With vdW-DF2, we obtain for monoclinic LiFeBr2I2 in C2 (-1.5% equibiaxial strain in (001)) a computed band gap of 0.77 eV. With v2-sregTM, we obtain for TaO2 in I41/amd a density of states within about 0.2 eV of the Fermi level of 0.222 states/eV per atom. Calculations on tetragonal MgPt2Al in P4/mmm with MS0 yield a formation energy of -1.07 eV per atom. Calculations on rhombohedral C3H12GaN in R3m (under an applied pressure of 2 GPa) with rVV10 (remark: doubtful) yield a mean electron effective mass of 1.85 electron masses. Calculations on hexagonal Ti5Pb3 in P63/mcm ([0001] axis strained uniaxially by +1.2%) with PET-OMat-S (machine-learned potential) yield a volume of 20.5 Å³ per atom. Calculations on orthorhombic V4Pd3Pt in Fmm2 (fixed Ti4Pd3Pt cell) with r2SCAN yield a density of states within about 0.2 eV of the Fermi level of 0.961 states/eV per atom, a spin polarisation near the Fermi level of 11.03 % and a largest spin moment on one atom of 1.535 μB. Calculations on Ga5AlN3P3 in Cm with PBEsol yield a volume of 15.2 Å³ per atom. Calculations on cubic KUO3 in Pm-3m with TM yield a net magnetic moment of 0.20 μB per atom. With PET-OMat-S (machine-learned potential), we obtain for hexagonal Fe4PtNi in P6/mmm (+1% equibiaxial strain in (0001)) a volume of 11.4 Å³ per atom. Calculations on monoclinic Co7NiGe4 in C2/m with PBEsol yield a formation energy of -0.19 eV per atom. With PBEsol, we obtain for rhombohedral TaMoCo10 in R-3 a density of states within about 0.4 eV of the Fermi level of 1.285 states/eV per atom, a spin polarisation near the Fermi level of -29.66 % and a largest spin moment on one atom of 1.059 μB. With r2SCAN, we obtain for monoclinic NaHgS in C2/m (fixed NaHgSe cell) a computed smallest direct gap of 2.193 eV. With mBJ, we obtain for monoclinic BaSiSb2O8 in C2/m (fixed BaSiP2O8 cell) a computed band gap of 3.47 eV. Calculations on C6H4S4 in P-1 with rVV10 yield a computed smallest direct gap of 1.575 eV. With PBEsol, we obtain for trigonal Ni2CuIn2 in P-3m1 (+1.5% equibiaxial strain in (0001)) a volume of 15.8 Å³ per atom. With HSE06, we obtain for tetragonal MgNiGa in I4mm (remark: doubtful: it includes the strain energy of another functional's geometry) a formation energy of -0.31 eV per atom. Calculations on cubic HfMnIrGe in F-43m with HISS (remark: without LO-TO splitting) yield a highest zone-center phonon frequency of 258 cm⁻¹. With r2SCAN, we obtain for tetragonal CoPd7Si2 in I4/mmm (remark: doubtful) a density of states within about 0.2 eV of the Fermi level of 0.555 states/eV per atom and a spin polarisation near the Fermi level of -53.64 %. With PBEsol, we obtain for cubic TiMo4Cu in F-43m a bulk modulus of 196 GPa. With PBEsol, we obtain for Ca2RuNbO6 in C2/m a net magnetic moment of 0.10 μB per atom. Calculations on tetragonal HfTiSi in P4/nmm with PBEsol yield a bulk modulus of 126 GPa. Calculations on Pb2ZnTe3 in Immm with PBEsol yield a formation energy of -0.25 eV per atom. Calculations on orthorhombic AgCuHgGeSe4 in Ama2 with PBEsol yield a density of states within about 0.4 eV of the Fermi level of 0.394 states/eV per atom and an energy relative to the I-4 order of 67.43 meV/atom. Calculations on orthorhombic BeZnSeTe in Ima2 with PBEsol yield a volume of 22.2 Å³ per atom. With r2SCAN+D3(BJ), we obtain for Ti2VSSe5 in P3m1 (+4.5% shear strain between [11-20] and [1-100]) a net magnetic moment of 0.12 μB per atom. With TASK, we obtain for orthorhombic Cs4Cu2PSb in Amm2 (remark: doubtful) a hole mass (harmonic mean over directions) of 1.581 m_e. Calculations on tetragonal Pt2CoAl3 in P4/mmm (fixed Rh2CoAl3 cell) with PBEsol yield a net magnetic moment of 0.09 μB per atom. With PBEsol, we obtain for YLu5Ru4Ni2 in I4/mmm a volume of 17.7 Å³ per atom. Calculations on tetragonal SrMnSb2 in P4/nmm (+0.75% equibiaxial strain in (001)) with TPSS yield a net magnetic moment of 0.00 μB per atom. With PBEsol, we obtain for SrAs2Se3S in P1 (P1 order with 41% unlike pairs) an energy relative to the P1 order with 54% unlike pairs of 7.582 meV/atom. With HSE06, we obtain for tetragonal MgCd2Hg2Se5 in I-4m2 (+0.8% equibiaxial strain in (001)) a volume of 28.8 Å³ per atom. With LDA, we obtain for monoclinic Mo4WAl in C2/m (-1% equibiaxial strain in (001)) a density of states within about 0.2 eV of the Fermi level of 0.562 states/eV per atom.